With GGA-PBEsol, we obtain for Sc5InN6 (space group C2/m, #12) (biaxially strained by +1% in the (100) plane, cell otherwise fixed) an average nearest-neighbor distance of 2.228 Å, a distance from scandium to the closest atom in its first coordination shell of 2.203 Å and a first-shell Sc bond distance (max.) of 2.297 Å. Calculations on W2MoSi6 (space group C222, #21) (sheared by +4.5% between the [001] and [010] axes) with GGA-PBEsol yield an average nearest-neighbor distance of 2.535 Å, a distance from silicon to the closest atom in its first coordination shell of 2.531 Å and a first-shell Si bond distance (max.) of 2.681 Å. Calculations on ordered Mg0.8Cd0.2S (space group R3m, #160) (cell parameters taken from Mg4CdSe5) with GGA-PBE yield an average nearest-neighbor distance of 2.597 Å and an average of the 4 shortest interatomic distances from the S site of 2.613 Å. With GGA-PBEsol, we obtain for ordered W0.5Mo0.5N (space group P-3m1, #164) (sheared by +3.6% between the [0001] and [11-20] axes) an average nearest-neighbor distance of 2.134 Å, a distance from nitrogen to the closest atom in its first coordination shell of 2.133 Å and a first-shell N bond distance (max.) of 2.208 Å. With GGA-PBEsol, we obtain for FeB-type MnB (space group Pnma, #62) (biaxially strained by +4.5% in the (001) plane, cell otherwise fixed) an average nearest-neighbor distance of 2.008 Å, a distance from manganese to the closest atom in its first coordination shell of 2.166 Å and a first-shell Mn bond distance (max.) of 2.243 Å. With GGA-PBE, we obtain for KLaZr2O6 (space group Pmma) (+1.5% biaxial strain in the (001) plane, other dimensions held) an average nearest-neighbor distance of 2.208 Å, a distance from oxygen to the closest atom in its first coordination shell of 2.075 Å and a first-shell O bond distance (max.) of 2.398 Å. With GGA-PBEsol, we obtain for Cu2Se (space group R-3m) (on the lattice of Cu2S) an average nearest-neighbor distance of 2.300 Å and an average of the 4 shortest interatomic distances from the Se site of 2.315 Å. With r²SCAN, we obtain for ScAlIn2O6 (space group R3, #146) (biaxially strained by +2.4% in the (10-10) plane, cell otherwise fixed) an average nearest-neighbor distance of 2.014 Å, a distance from scandium to the closest atom in its first coordination shell of 2.067 Å and a first-shell Sc bond distance (max.) of 2.277 Å. With rVV10, we obtain for MgCl2 (space group C2/m, #12) (cell parameters taken from CoCl2) an average nearest-neighbor distance of 2.488 Å and an average of the 6 shortest interatomic distances from the Mg site of 2.490 Å. With GGA-PBE, we obtain for NbCo2Ni (space group P4/mmm) (on the lattice of NbCo2Al) an average nearest-neighbor distance of 2.505 Å and an average of the 8 shortest interatomic distances from the Ni site of 2.434 Å. With PBE+D3(BJ), we obtain for YBiTe2 (space group P3m1, #156) (sheared by +1.8% between the [1-100] and [0001] axes) an average nearest-neighbor distance of 3.043 Å, a distance from tellurium to the closest atom in its first coordination shell of 2.964 Å and a first-shell Te bond distance (max.) of 3.355 Å. Calculations on CaCr4O8 (space group R-3m) (on the lattice of CaV4O8) with GGA-PBEsol yield an average nearest-neighbor distance of 1.955 Å and an average of the 6 shortest interatomic distances from the Cr site of 1.927 Å.